Computed values

Formula  Space group  Case  Theory  Remark  Result
MnFeCoNi  I-4m2  (100) surface, 3.5 Å film  GGA-PBEsol  -  average DOS within approximately ±0.2 eV of the Fermi level 1.252 states/eV per atom; spin polarisation in the vicinity of the Fermi level -58.43 %; largest local magnetic moment (spin contribution) 3.828 μ_B
FeSe2Tl  C2/m  -  optB88-vdW  not the ground state; doubtful  average DOS within approximately ±0.2 eV of the Fermi level 0.666 states/eV per atom
As2CuLu  P4/nmm  (1 0 0) facet, 9.5 Å thick film  HSE  -  average DOS within approximately ±0.2 eV of the Fermi level 0.265 states/eV per atom
GaPt2Sc2  Immm  (1 0 0) facet, 6.3 Å thick film  HISS+SOC  -  average DOS within approximately ±0.2 eV of the Fermi level 0.522 states/eV per atom
FeInTi2  -  (110)-oriented film, thickness: approx. 8 Å, indexing: ordered cell, substitution: Cd for outermost In  LDA  -  average DOS within approximately ±0.2 eV of the Fermi level 0.891 states/eV per atom
AsSc5Se5  C2/m  (1 0 0) facet, 11.4 Å thick film  r2SCAN+D3(BJ)-ATM+SOC  -  average DOS within approximately ±0.2 eV of the Fermi level 0.533 states/eV per atom
PdSn  P6_3/mmc  (10-10) facet, 3.5 Å thick film  GGA-PBEsol  -  average DOS within approximately ±0.2 eV of the Fermi level 0.575 states/eV per atom
Ca2MgPd2  Immm  (1 0 0) facet, 4.3 Å thick film  GGA-PBEsol  -  average DOS within approximately ±0.2 eV of the Fermi level 0.438 states/eV per atom
GaPtV  I4mm  -  GGA-PBEsol  -  average DOS within approximately ±0.2 eV of the Fermi level 0.818 states/eV per atom; avg. Fermi velocity vF 2.334 10⁵ m/s
InNiSb  F-43m  (1 1 0) facet, 4.4 Å thick film  SG4  -  average DOS within approximately ±0.2 eV of the Fermi level 0.600 states/eV per atom
HfNi2Ti  P2_1/m  -  r2SCAN+rVV10  -  average DOS within approximately ±0.2 eV of the Fermi level 0.604 states/eV per atom
CuNi2Ru  R3m  (11-20) facet, 5.1 Å thick film  HSE  -  average DOS within approximately ±0.2 eV of the Fermi level 0.331 states/eV per atom; spin polarisation in the vicinity of the Fermi level -18.34 %; largest local magnetic moment (spin contribution) 1.672 μ_B
AmP  Fm-3m  (1 1 0) facet, 8.0 Å thick film  HSEsol  -  average DOS within approximately ±0.2 eV of the Fermi level 0.433 states/eV per atom; spin polarisation in the vicinity of the Fermi level 99.99 %; largest local magnetic moment (spin contribution) 5.999 μ_B
Cu8P  I4/mmm  (100) surface, 3.8 Å film  r²SCAN  -  average DOS within approximately ±0.2 eV of the Fermi level 0.419 states/eV per atom
HfPdNiAl  P-3m1  (11-20) surface, 10.4 Å film  HISS  -  average DOS within approximately ±0.2 eV of the Fermi level 0.401 states/eV per atom
HfIrGe  Pnma  (100) surface, 12.9 Å film  LDA  -  average DOS within approximately ±0.2 eV of the Fermi level 0.445 states/eV per atom
PdPt4Ti5  P4/mmm  (1 1 0) facet, 7.9 Å thick film  r²SCAN  -  average DOS within approximately ±0.2 eV of the Fermi level 1.127 states/eV per atom
Bi2PTi6  P-62m  (10-10) facet, 6.3 Å thick film  AM05  -  average DOS within approximately ±0.2 eV of the Fermi level 1.195 states/eV per atom
Ta2W  -  (110)-oriented film, thickness ≈ 9 Å, indexed as {611} in the underlying cubic cell, Mo substituted for the outermost W  LDA  -  average DOS within approximately ±0.2 eV of the Fermi level 1.006 states/eV per atom
AuNbRu  Cmcm  (1 0 0) facet, 6.1 Å thick film  HSE  -  average DOS within approximately ±0.2 eV of the Fermi level 0.579 states/eV per atom
FeB-type BTi  -  (1 1 0) facet, 5.4 Å thick film  GGA-PBEsol  -  average DOS within approximately ±0.2 eV of the Fermi level 0.812 states/eV per atom
Ga3In2NiY3  P-62m  (10-10) facet, 12.3 Å thick film  BEEF-vdW  -  average DOS within approximately ±0.2 eV of the Fermi level 0.590 states/eV per atom
La2NiS  Cmcm  (0 0 1) facet, 6.2 Å thick film  HSE  doubtful  average DOS within approximately ±0.2 eV of the Fermi level 0.346 states/eV per atom
Heusler DyPd2Sn  -  (1 1 0) facet, 9.5 Å thick film  GGA-PBEsol  -  average DOS within approximately ±0.2 eV of the Fermi level 2.222 states/eV per atom; largest local magnetic moment (spin contribution) 4.685 μ_B